Simulation summary

When ZnCrF₆ in No. 148 (-1.2% uniaxial strain along [0001]) is calculated with hybrid DFT (HSE06), the cell volume per atom is 12.9 A^3/atom.
We ran DFT (r2SCAN) on Mg2Cd3S4Se in Imm2 (remark: without LO-TO splitting) and found that its top zone-centre optical mode is 372 cm⁻¹.
We ran CHGNet 0.3.0 (machine-learned potential) on D022 VNi₃ in No. 139 (+0.8% uniaxial strain along [001]) and found that its lowest ω_opt(Γ) (< 0 if imaginary) is 124.0 cm⁻¹.
We ran DFT-PBEsol on Ni2In-type MnPtGa and found that its lowest ω_opt(Γ) (< 0 if imaginary) is 63.00 cm⁻¹.
We ran r²SCAN+D3(BJ) on AcKSe₂ in No. 166 and found that its computed lowest direct band-gap energy E_dir is 3.103 eV.
When Rb₄Li₄TeSe₃ in No. 107 is calculated with hybrid DFT (HSE06), the cell volume per atom is 28.2 A^3/atom.
When MgHfAu₄Zn₂ in No. 123 is calculated with MACE-MPA-0 (machine-learned potential), the single-crystal elastic constant C44 is 44.71 GPa, the Poisson's ratio (Voigt–Reuss–Hill average) is 0.390, the longitudinal wave speed c_L in a polycrystal is 3.251 km/s, the transverse wave speed c_T in a polycrystalline solid is 1.382 km/s and the elastic Debye temperature θ_D is 179.1 K.
We ran r²SCAN+rVV10 on Pd₄Si in No. 65 and found that its E_f is -0.47 eV/atom.
We ran DFT (r2SCAN) on Cs2VI3F in Immm (+3% uniaxial strain along [010], other dimensions held) and found that its magnetic moment per atom is 0.43 Bohr magnetons per atom.
We ran DFT-PBEsol on InGaAl₂P₄ in No. 8 (-4.5% biaxial strain in the (001) plane) and found that its cell volume per atom is 20.4 A^3/atom.
We ran rev-vdW-DF2 on Ca₂LaTaO₆ in No. 148 and found that its computed lowest direct band-gap energy E_dir is 4.023 eV.
When Mg2Mn2SeTe3 in P-4m2 is calculated with DFT (r2SCAN) (remark: not the ground state), the E_f is -0.89 eV/atom.